According to r2SCAN+rVV10 on rescaled r2SCAN geometries, H trapped at a vacancy of Si in CoSi2 (Fm-3m) (H next to 1 Si and 2 Co) (remark: not checked against measurements) has an interstitial H–vacancy binding energy without zero-point correction (positive = attractive) of 0.93 eV and a H–vacancy binding energy (relative to interstitial H, positive for attraction, with r2SCAN ZPE correction) of 0.97 eV.